| crystal | space group | system | theory | result |
|---|---|---|---|---|
| TiNi₂ | Fd-3m | uniaxial [001] strain of +1.6%, laterally clamped | EAM (force field) | E_strained − E_unstrained 2.182 meV/atom; uniaxial normal stress (compression negative) 3.263 GPa |
| Mg₃HgS₄ | P-43m | -2.25% strain applied along the [001] axis | PET-OMAD-S (machine-learned potential) | E_strained − E_unstrained 0.896 meV/atom; uniaxial normal stress (compression negative) -0.534 GPa |
| CuNbO3 | C2/m | +2% biaxial strain in the (001) plane, other dimensions held | r²SCAN+rVV10+SOC | E_strained − E_unstrained 4.208 meV/atom; ⟨σ_∥⟩ (tension positive) 2.449 GPa |
| TaPd | P4/nmm | -0.8% strain applied along the [100] axis | SevenNet-0 (machine-learned potential) | E_strained − E_unstrained -0.036 meV/atom; uniaxial normal stress (compression negative) 0.080 GPa |
| AgAlSe₂ | P3m1 | -1.5% strain applied along the [1-100] axis | DFT-r2SCAN | E_strained − E_unstrained 1.319 meV/atom; uniaxial normal stress (compression negative) -1.357 GPa |
| AgAlTe2 | I-42d | -0.8% biaxial strain in the (110) plane | DFT-r2SCAN | E_strained − E_unstrained 0.946 meV/atom; ⟨σ_∥⟩ (tension positive) -0.616 GPa |
| zinc-blende SiGe | - | +3.6% strain applied along the [001] axis | PET-OMAD-S (machine-learned potential) | E_strained − E_unstrained 7.984 meV/atom; uniaxial normal stress (compression negative) 3.458 GPa |
| Mg₄ZnO₅ | I4/m | +1% biaxial strain parallel to (100) | DFT-r2SCAN | E_strained − E_unstrained 1.838 meV/atom; ⟨σ_∥⟩ (tension positive) 3.314 GPa |
| A15 Fe | - | +1.2% biaxial strain parallel to (001) | MACE-MPA-0 (machine-learned potential) | E_strained − E_unstrained 3.313 meV/atom; ⟨σ_∥⟩ (tension positive) 3.768 GPa |
| Ba₂Bi₂O₂S₃ | C2/m | -2.25% biaxial strain parallel to (100) | optB88-vdW | E_strained − E_unstrained 6.421 meV/atom; ⟨σ_∥⟩ (tension positive) -1.844 GPa |
| MgC₂ | P4₂/mnm | +1% biaxial strain parallel to (001) | DFT (LDA) | E_strained − E_unstrained 1.603 meV/atom; ⟨σ_∥⟩ (tension positive) 2.375 GPa |
| beta-BaZrF₆ | - | +3% biaxial strain parallel to (001) | DFT-r2SCAN | E_strained − E_unstrained 10.93 meV/atom; ⟨σ_∥⟩ (tension positive) 3.892 GPa |
| In₃AsS₃ | Cm | +4.5% strain applied along the [001] axis | r²SCAN+D4 | E_strained − E_unstrained 8.429 meV/atom; uniaxial normal stress (compression negative) 2.181 GPa |
| ScInW2N6 | Pm | -3% biaxial strain in the (100) plane | vdW-DF3-opt2 | E_strained − E_unstrained 16.75 meV/atom; ⟨σ_∥⟩ (tension positive) -6.043 GPa |
| In2Ga3As2Sb3 | R3m | +1% biaxial strain in the (10-10) plane, other dimensions held | PET-OMAD-S (machine-learned potential) | E_strained − E_unstrained 2.024 meV/atom; ⟨σ_∥⟩ (tension positive) 1.117 GPa |
| HfZrTi₂Ni₄Ge₄ | Pm | shear strain of +3.38% between the [010] and [001] directions | DFT-PBEsol | E_strained − E_unstrained 4.919 meV/atom; shearing stress 3.008 GPa |
| zinc-blende ZnS | - | +1.6% biaxial strain parallel to (110) | DFT-r2SCAN | E_strained − E_unstrained 4.617 meV/atom; ⟨σ_∥⟩ (tension positive) 2.335 GPa |
| InGaAl₂Sb₂As₂ | Cm | +3.6% strain applied along the [010] axis | PET-MAD-S 1.6 (machine-learned potential) | E_strained − E_unstrained 7.937 meV/atom; uniaxial normal stress (compression negative) 2.616 GPa |
| In3Al2P2Sb3 | R3m | +3% uniaxial strain along [1-100], other dimensions held | DFT-HSE06 | E_strained − E_unstrained 7.238 meV/atom; uniaxial normal stress (compression negative) 2.627 GPa |
| Mg₃BN₃ | P4/mmm | +1% biaxial strain parallel to (001) | PET-OMat-S (machine-learned potential) | E_strained − E_unstrained 1.623 meV/atom; ⟨σ_∥⟩ (tension positive) 2.340 GPa |
| TlInCl₃ | R3 | +1.5% biaxial strain parallel to (0001) | DFT-PBEsol | E_strained − E_unstrained 0.765 meV/atom; ⟨σ_∥⟩ (tension positive) 0.266 GPa |
| MgSiO₃ post-perovskite | - | shear strain of +2.25% between the [010] and [100] directions | DFT (LDA) | E_strained − E_unstrained 1.134 meV/atom; shearing stress 2.014 GPa |
| CuPt-ordered InAlP₂ | R3m | under biaxial strain of -3% in the (0001) plane, other dimensions fixed | PET-OMat-S+D3(BJ) (machine-learned potential) | E_strained − E_unstrained 23.98 meV/atom; ⟨σ_∥⟩ (tension positive) -6.030 GPa |
| Ga₂AlN₂P | Imm2 | +0.8% biaxial strain parallel to (001) | DFT-r2SCAN | E_strained − E_unstrained 1.102 meV/atom; ⟨σ_∥⟩ (tension positive) 1.642 GPa |